Crystal & Case & Theory & Remark & Result \\
\hline
clean amorphous InGaZnO$_{4}$ surface & C atom (in C2H6N; bonded to 3 H and N; one of 2 alike) of the adsorbed product of the step Ta(NMe2)5 → Ta(NMe2)4* + NMe2*, surface coverage 0.86 nm⁻² & r2SCAN ΔSCF on r2SCAN+rVV10 geometries & not checked against measurements; one small patch, and a learned potential made the glass; the product may have lower forms & core-level C 1s binding-energy shift (relative to C bonded to 3 H and N in gaseous Ta(NMe2)5) 0.43 eV; initial-state part of the C 1s shift (relative to C bonded to 3 H and N in gaseous Ta(NMe2)5) 1.38 eV; final-state (screening) part of the C 1s shift (relative to C bonded to 3 H and N in gaseous Ta(NMe2)5) -0.95 eV \\
bare (110)-oriented tungsten surface & C atom (in C4H9S; bonded to 3 H and C) of reacted BuSH (split into C4H9S (on W) and H (on W)), surface coverage 0.88 nm⁻² & PBEsol ΔSCF on r2SCAN+rVV10 geometries & not checked against measurements; other products may be lower & core-level C 1s binding-energy shift (relative to C bonded to 3 H and C in gaseous BuSH, after adding the adsorbate-free surface's work function) -1.02 eV \\
Si & carbon substitutional adjacent to an interstitial hydrogen atom ($\mathrm{C_{Si}}$–$\mathrm{H_{i}}$), charge -1, atom: C with 1 H at 1.14 Å and 3 Si at 1.95 to 1.96 Å, part of the defect & r2SCAN ΔSCF & such values missed their lab check; one k-point can split like atoms by about 0.3 eV & core-level C 1s binding-energy shift (relative to C on Si's site at charge 0) -1.12 eV; initial-state part of the C 1s shift (relative to C on Si's site at charge 0) -1.26 eV; final-state (screening) part of the C 1s shift (relative to C on Si's site at charge 0) 0.14 eV \\
bare (0001)-oriented ruthenium surface & C atom (bonded to 3 H and Ga, and to Ru of the surface; one of 3 alike) of intact adsorbed GaMe3, surface coverage 0.99 nm⁻² & PBEsol ΔSCF on r2SCAN+rVV10 geometries & not checked against measurements; at best metastable, as a reacted form is lower & core-level C 1s binding-energy shift (relative to C bonded to 3 H and Ga in gaseous GaMe3, after adding the adsorbate-free surface's work function) -1.03 eV \\